Calculated properties

Within r²SCAN, an O atom (bonded to 1 In and 2 Ga; 2.89 Å from the defect) at an O vacancy holding one H (charge -1; as H on metal; the missing O was bonded to 3 Ga; nearest metals Ga at 1.6 Å, Ga at 1.8 Å, Ga at 2.5 Å, Ga at 3.4 Å and Ga at 3.6 Å) in amorphous In-Ga oxide (In:Ga = 1:5) (remark: such values missed their lab check; a learned potential made the glass; metals trap two of the electrons, and in HSE06 such forms are almost never as stable as charge +1) is found to have a ¹⁷O quadrupolar coupling constant C_Q of 5.39 MHz and an EFG asymmetry parameter η of 0.35.